We ran r2SCAN+U on LiCr(CO3)(SO4) [P2_1, no. 4] and found that its b-axis hole effective mass is 4.2 m₀ and its effective hole mass along a direction 3° from the a axis is 42 m₀. We ran hybrid DFT (HSE06) on YbZnF4 [P2_1/c, no. 14] and found that its calculated band gap is 0.28 eV. We ran DFT (r2SCAN) on 119Sn Mössbauer spectroscopy of Sr2PdPt4Sn3 [P-4m2, no. 115] and found that its average isomer shift relative to CaSnO3 or SnO2 is 1.70 mm/s. When Rh3Pt5 [Cmmm, no. 65] is calculated with DFT (r2SCAN), the ω_p is 7.09 eV, the root-mean-square Fermi velocity is 4.34 ×10⁵ m/s, the ρ_0λ product is 4.94 ×10⁻¹⁶ Ω m², the minimum unscreened plasma frequency is 6.87 eV, the highest plasma frequency ω_p in any direction is 7.30 eV and the ρλ product along the best axis is 4.68 ×10⁻¹⁶ Ω m². When CaP2N4 [Cc, no. 9] is calculated with r2SCAN shifted to the HSE06 gap, the refractive index n_b at 589 nm is 2.01, the refractive index at 589 nm at 12° to the c axis is 2.03 and the index of refraction at 27° to the a-axis for a wavelength of 589 nm is 2.08. We ran DFT (r2SCAN) on RuRhCuSi [F-43m, no. 216] and found that its N(E_F) is 1.01 per eV per atom. We ran DFT (r2SCAN) on Nb5RhIr4 [P4/mmm, no. 123] and found that its Nb–Ir nearest-neighbor distance is 2.79 angstrom and its Nb–Rh nearest-neighbor distance is 2.79 angstrom. When Sr2AuAl [Amm2, no. 38] is calculated with DFT (r2SCAN), the aluminum electric field gradient (V_zz) is -0.78 ×10²¹ V/m², the (V_xx − V_yy)/V_zz at the Al site is 0.29, the modulus of the aluminum nuclear quadrupole coupling e²Qq/h is 2.78 MHz and the highest nuclear quadrupole resonance frequency of aluminum is 0.821 MHz. We ran DFT (r2SCAN) on Sc6SiTe3Se2 [C2/m, no. 12] and found that its Te 5p PDOS per atom integrated over occupied states is 4.7, its centroid of the occupied Te 5p PDOS (E_F = 0) is -4.04 eV, its Se 4p PDOS per atom integrated over occupied states is 4.8 and its centroid of the occupied Se 4p PDOS (E_F = 0) is -5.03 eV. When SrPbCdO2Cl2 [Cm, no. 8] is calculated with DFT (r2SCAN), the volume per atom is 21.6 A^3/atom. When La2Ru3 [Cmce, no. 64] is calculated with DFT (r2SCAN), the B_0 is 101 GPa. When UIClF [R3m] is calculated with hybrid DFT (HSE06), the calculated band gap is 2.67 eV.